Computed values

| crystal | space group | functional | computed band gap [eV] |
|---|---|---|---|
| MnCr2Se4 | C2/m | HSE06 | 1.25 |